PBEsol gives P substituting for Si at the Σ11 (113)[1-10] symmetric tilt grain boundary in fluorite CoSi2 (one solute atom per 0.94 nm²) (remark: not checked against measurements) a segregation energy from a substitutional site in bulk CoSi2 (negative if bound) (most stable site) of -0.25 eV.